Computed values

HfS₂, P-3m1 phase, with 2.08% of Hf replaced by V (3.1 × 10^20 cm^-3), bulk layered structure, periodically repeated neutral impurities, r2SCAN+rVV10 lattice of the pure host, spin-orbit coupling not included by LAK on r²SCAN+rVV10 geometries (remark: not checked against measurements) => calculated mean energy of the minority-spin V d level in the gap (above the valence band edge) 1.40 eV, calculated bottom of the minority-spin V d level in the gap (above the valence band edge) 1.35 eV, calculated top of the minority-spin V d level in the gap (above the valence band edge) 1.44 eV, filling of the minority-spin V d level in the gap 0.0 %, share on V of the minority-spin V d level in the gap 77 %